ZrSrSb2 [R-3m]
functional: PET-OMAD-S (machine-learned potential)
remark: without LO-TO splitting
top zone-centre optical mode: 180 1/cm

SnFeLaBaO6 [Pc]
functional: PET-OMat-S (machine-learned potential)
remark: not the ground state; without LO-TO splitting
top zone-centre optical mode: 654 1/cm

ZnMn6SiN2 [P4/mmm]
functional: MACE-MPA-0 (machine-learned potential)
remark: without LO-TO splitting
top zone-centre optical mode: 578 1/cm

In3AgAs2S2 [P-4m2]
functional: DFT (LDA)
remark: without LO-TO splitting
top zone-centre optical mode: 290 1/cm

C12H16Cl4N2O6Pt [P-1], at 2 GPa
functional: HSE06+D3(BJ)
remark: without LO-TO splitting
top zone-centre optical mode: 3709 1/cm

Cu2InYTe4 [P2/m]
functional: MACE-MPA-0+D3(BJ) (machine-learned potential)
remark: without LO-TO splitting
top zone-centre optical mode: 168 1/cm

SnIn2Cu2Sb [R3m]
functional: MACE-MPA-0 (machine-learned potential)
remark: without LO-TO splitting
top zone-centre optical mode: 129 1/cm

LaH2Br [R-3m]
functional: vdW-DF2
remark: without LO-TO splitting
top zone-centre optical mode: 1048 1/cm